tetragonal As1 Cr1 O6 Sn1 (P4$_{2}$nm) by r2SCAN+U -> calculated smallest direct gap 2.45 eV, calculated fundamental gap including spin–orbit effects 2.26 eV
trigonal Cd1 Mg2 O3 (P$\bar{3}$m1) by r²SCAN -> ρ 5.49 g cm⁻³, energy above the convex hull of competing phases 53 meV per atom, energy of cohesion 4.52 eV atom⁻¹
tetragonal ordered CdSn$_{0.5}$Si$_{0.5}$P$_{2}$ (I$\bar{4}$) by a model fitted to full electron-phonon transport (PBEsol, on bands fitted to HSE06's, with spin-orbit coupling) -> optimised power factor S²σ for hole doping (directional mean, model calibrated on full matrix elements) 22 μW/(cm K²)
trigonal Mo1 O6 Sc2 (P321) by r2SCANh -> static dielectric constant 40.1
orthorhombic Ag2 Hg1 S4 Si1 (Pna2$_{1}$) by HSE -> calculated band-gap energy 1.97 eV
ZrNbRh6 (Fm-3m) by anisotropic Eliashberg theory in r2SCAN -> T$_{c}$ (anisotropic Eliashberg, r2SCAN) 0.0 K
trigonal Ba1 Sn2 (P$\bar{3}$m1), (11$\bar{2}$2) slab by r²SCAN -> work function φ 3.27 eV
orthorhombic Er1 Ni1 Ru1 (Imma) by linear response in r2SCAN -> EPC constant λ 0.44
trigonal In2 Mg2 Se5 (P$\bar{3}$m1) by derived from AMSET without the carriers' screening of phonons (r2SCAN's bands fitted to HSE06's, with spin-orbit coupling), and from the phonons' Boltzmann equation (r2SCAN+rVV10) -> maximum n-type thermoelectric figure of merit at 600 K (κ$_{L}$ scaled from 300 K) 0.090
TiTa2Mo (Immm) by r2SCAN+rVV10, for the best-conducting or the mean polarisation (remark: above a zero of ε1 at 2.20 eV that is too damped to count) -> energy of the first plasmon for the polarisation of highest conductivity or averaged over polarisations 10.62 eV
trigonal C1 N2 O2 Tm2 (P$\bar{3}$m1) by the Bethe-Salpeter equation (on r2SCAN's bands) -> S$_{1}$ exciton binding energy (BSE) 0.803 eV, first bright exciton's oscillator strength in its most strongly absorbed polarisation 0.82 per nm³, total oscillator strength of the lowest bright exciton 0.27 per nm³, energy difference ΔE between the first non-dark singlet state and the lowest singlet state 574 meV, first bright exciton energy above S$_{1}$ 574 meV
rhombohedral Ce1 Hf3 N4 (R$\bar{3}$m) by r²SCAN -> ρ 12.12 g cm⁻³, energy above the convex hull of competing phases 2 meV per atom, energy of cohesion 7.17 eV atom⁻¹, density of states at the Fermi energy 0.39 per eV per atom
hexagonal Ga5 Mg1 (P$\bar{6}$2m) by r²SCAN -> formation energy 0.07 eV atom⁻¹
SmAlO3 (Pnma) by r²SCAN -> lattice contribution to the thermal conductivity along a at room temperature (Boltzmann transport, r2SCAN functional) 8.52 W/(m·K), phonon thermal conductivity along b at room temperature from r²SCAN Boltzmann transport calculations 7.62 W/(m·K), r2SCAN BTE lattice thermal conductivity along c at room temperature 9.93 W/(m·K), Λ at κ$_{cum}$/κ$_{L}$ = 0.5 (r2SCAN phonon BTE, 300 K) 58.7 nm, isotopically pure average lattice thermal conductivity at room temperature (r2SCAN, BTE) 8.80 W/(m·K), fractional four-phonon contribution to the inverse lifetime of heat-carrying phonons at room temperature from Boltzmann transport theory at the r2SCAN level 5.8 %
orthorhombic Rh1 Si1 Y1 (Pnma) by r2SCAN, with independent particles -> film extinction coefficient at 248 nm 1.79, Re(ñ) of the film at 248 nm 2.10
tetragonal Cd2 Cu1 Ga1 S4 (I$\bar{4}$2m) by r²SCAN -> total magnetic moment per atom 0.00 Bohr magnetons per atom